Calculated properties

Calculations on Na1 O6 Sr1 V2 (P4/mmm, no. 123) with PBE+U yield a lattice constant a of 5.418 Å and a lattice constant c of 3.851 Å.
Calculations on KLiTe2 (P63/mmc) (at 0.5 GPa) with DFT-PBE yield a lattice constant a of 4.900 Å, a lattice constant c of 13.36 Å, a mass density of 3.600 g cm⁻³, a mean nearest-neighbour distance of 3.031 Å, a minimum distance from Li to its nearest neighbors of 3.150 Å and a largest Li–ligand distance in the first coordination shell of 3.150 Å.
Calculations on In2Al3N5 (R-3m) (+1.2% biaxial strain in the (0001) plane) with DFT-PBE yield a lattice constant a of 3.094 Å, a lattice constant c of 37.85 Å, a mass density of 6.043 g cm⁻³, a mean nearest-neighbour distance of 2.146 Å, a minimum distance from N to its nearest neighbors of 2.100 Å and a largest N–ligand distance in the first coordination shell of 2.311 Å.
Calculations on CaPtBi (P-6m2) (at 2 GPa) with DFT-PBEsol yield a lattice constant a of 4.699 Å, a lattice constant c of 3.572 Å, a mass density of 10.80 g cm⁻³, a mean nearest-neighbour distance of 2.891 Å and an avg. NN distance at the Ca site (12 neighbors) of 3.248 Å.
Calculations on Al7 Au3 Eu1 (R-3c, no. 167) with PBE+U yield a lattice constant a of 8.152 Å and a lattice constant c of 21.49 Å.
With DFT-PBE, we obtain for titanium(IV) oxide (TiO₂) (P3₂21, no. 154) a lattice constant a of 5.756 Å, a lattice constant c of 6.324 Å, a mass density of 2.193 g cm⁻³, a mean nearest-neighbour distance of 1.822 Å, a minimum distance from Ti to its nearest neighbors of 1.822 Å and a largest Ti–ligand distance in the first coordination shell of 1.822 Å. In the lab, TiO2 (rutile, P42/mnm) shows a density of 4.2 g/cm³ (specific gravity).
Calculations on As2 Ga4 In1 P3 (R3m, no. 160) with DFT-PBEsol yield a lattice constant a of 3.968 Å, a lattice constant c of 48.70 Å, a mass density of 4.775 g cm⁻³ and a mean nearest-neighbour distance of 2.389 Å.
Calculations on Cr1 Fe2 Ni1 Ti4 (R3m, no. 160) with DFT-PBE yield a lattice constant a of 4.227 Å, a lattice constant c of 20.57 Å, a mass density of 6.479 g cm⁻³ and a mean nearest-neighbour distance of 2.543 Å.
Calculations on Hf1 S8 Sn2 Zr1 (Pm, no. 6) (+2% biaxial strain in the (001) plane) with PBE+D3(BJ) yield a lattice constant a of 8.724 Å, a lattice parameter b of 3.713 Å, a lattice constant c of 8.523 Å, a mass density of 4.607 g cm⁻³, a mean nearest-neighbour distance of 2.552 Å and a minimum distance from S to its nearest neighbors of 2.503 Å.
With DFT-PBEsol, we obtain for MoP (P-6m2) (+1.2% biaxial strain in the (0001) plane) a lattice constant a of 3.246 Å, a lattice constant c of 3.151 Å, a mass density of 7.329 g cm⁻³, a mean nearest-neighbour distance of 2.448 Å, a minimum distance from Mo to its nearest neighbors of 2.448 Å and a largest Mo–ligand distance in the first coordination shell of 2.448 Å. In experiments on unstrained MoP (P-6m2), the density is 7.34 g/cm³. In experiments on unstrained MoP (WC type, P-6m2), a = 3.223, c = 3.191 Å.
Calculations on Ni3 Sb2 Sn2 (Cm, no. 8) (+1% biaxial strain in the (001) plane) with DFT (LDA) yield a lattice constant a of 12.16 Å, a lattice parameter b of 4.031 Å, a lattice constant c of 5.160 Å, a mass density of 8.885 g cm⁻³, a mean nearest-neighbour distance of 2.554 Å and a minimum distance from Sn to its nearest neighbors of 2.511 Å.
With DFT (r2SCAN), we obtain for MgCdHgSe3 (P3m1) a lattice constant a of 4.313 Å, a lattice constant c of 10.51 Å, a mass density of 5.630 g cm⁻³, a mean nearest-neighbour distance of 2.620 Å, a minimum distance from Cd to its nearest neighbors of 2.652 Å and a largest Cd–ligand distance in the first coordination shell of 2.656 Å.
Calculations on Na3PdNiO4 (Cmcm) with PBE+U yield a lattice constant a of 5.699 Å, a lattice parameter b of 8.096 Å and a lattice constant c of 10.91 Å.
With PBE+D3(BJ), we obtain for Br16 Nb3 Ta3 (Cm, no. 8) (+1% biaxial strain in the (001) plane) a lattice constant a of 12.33 Å, a lattice parameter b of 7.114 Å, a lattice constant c of 13.48 Å, a mass density of 6.197 g cm⁻³, a mean nearest-neighbour distance of 2.621 Å and a minimum distance from Nb to its nearest neighbors of 2.568 Å.
Calculations on Hf2 O10 Zr3 (I4/mmm, no. 139) (+1% biaxial strain in the (001) plane) with DFT-PBEsol yield a lattice constant a of 3.605 Å, a lattice constant c of 25.15 Å, a mass density of 8.033 g cm⁻³, a mean nearest-neighbour distance of 2.194 Å, a minimum distance from Hf to its nearest neighbors of 2.191 Å and a largest Hf–ligand distance in the first coordination shell of 2.191 Å.
With PBE+D3(BJ), we obtain for S2 Se2 Sn1 V1 (P3m1, no. 156) (+1.6% biaxial strain in the (0001) plane) a lattice constant a of 3.611 Å, a lattice constant c of 11.31 Å, a mass density of 5.090 g cm⁻³, a mean nearest-neighbour distance of 2.534 Å, a minimum distance from Se to its nearest neighbors of 2.570 Å and a largest Se–ligand distance in the first coordination shell of 2.663 Å.